Simulation summary

| Crystal | System | Functional | Remark | Thermodynamic charge transition level ε(+1/0) referenced to the Si₀.₅Ge₀.₅ valence band maximum [eV] | EC − Et (+1/0, Si₀.₅Ge₀.₅) [eV] | Defect level (+1/0) above EV of a-SiO₂ [eV] | Thermodynamic transition level (+1/0), energy below the conduction band minimum of amorphous SiO₂ [eV] | Thermodynamic charge transition level ε(0/-1) referenced to the Si₀.₅Ge₀.₅ valence band maximum [eV] | EC − Et (0/-1, Si₀.₅Ge₀.₅) [eV] |
|---|---|---|---|---|---|---|---|---|---|
| interstitial H near the interface of SiO2 on relaxed Si0.5Ge0.5(001) | 8.6 Å into the Si0.5Ge0.5 from interface 1, bonded to 2 Si at charge +1, bonded to 1 Si at charge -1 | hybrid DFT (HSE06) | one site in one model; a metastable level; this method missed its lab check | 0.65 | 0.28 | 4.94 | 2.54 | 0.09 | 0.84 |